{"formula": "WFe", "sg": "P63/mmc", "xc": "DFT (r2SCAN)", "shear modulus μ [GPa]": 70, "Young's modulus E [GPa]": 191}
{"formula": "Ce₂Fe₆Be₁₁", "sg": "R-3m", "xc": "DFT (r2SCAN)", "calculated band-gap energy [eV]": 0.0}
{"formula": "Cs₂NiFeO₄", "sg": "P222₁", "xc": "hybrid DFT (HSE06)", "enthalpy of formation [eV/atom]": -1.5}
{"formula": "NbGe6", "sg": "P-1", "xc": "DFT (r2SCAN)", "calculated density [g/cm^3]": 6.19, "decomposition energy (negative if stable) [meV/atom]": 108, "Fermi-level density of states [per eV per atom]": 0.14}
{"formula": "YMnC2", "sg": "Amm2", "xc": "DFT-PBEsol", "net magnetic moment μ [Bohr magnetons per atom]": 0.0}
{"formula": "Al₂WO₆", "sg": "P4₂/mnm", "case": "without spin polarization", "xc": "r2SCAN+rVV10", "enthalpy of formation [eV/atom]": -2.9}
{"formula": "Cu₂ZrRuO₆", "sg": "Pmn2₁", "xc": "DFT (r2SCAN)", "maximum magnetic moment on an individual atom [μB]": 0.62, "spontaneous magnetization [T]": 0.00}
{"formula": "vanadium dioxide(M1)", "case": "bands: r2scan, kelvin: 600", "xc": "r2SCAN+DMFT on the frontier bands at 600 K, paramagnetic", "frontier-band DMFT gap in the paramagnetic phase [eV]": 1.4, "long-lived local moment from DMFT on the frontier bands [μB]": 1, "measured": "VO2 (monoclinic, P21/c): optical gap = 0.62 eV (semiconducting phase, just below the 340 K transition, optical measurements)"}
{"formula": "Au₂GeSiP₂", "sg": "P1", "xc": "hybrid DFT (HSE06)", "calculated min. direct gap [eV]": 1.01}
{"formula": "Ni₂GaAlS₅", "sg": "C2/m", "xc": "r2SCAN+rVV10", "average volume per atom [Å³ per atom]": 17}
{"formula": "MgCo", "sg": "Fd-3m", "xc": "PBEsol+DMFT at 600 K with a fixed double counting", "spectral weight on magnetic ions normalised to the total at the poorer edge of the DMFT energy gap, assigned 0 if there is no gap or a broad band sets it [%]": 0.00, "DMFT average long-lived local moment per Co atom [μB]": 0.40}
{"formula": "MgAl₂SiN₄", "sg": "Pmn2₁", "xc": "r2SCAN+rVV10", "enthalpy of formation [eV/atom]": -1.5}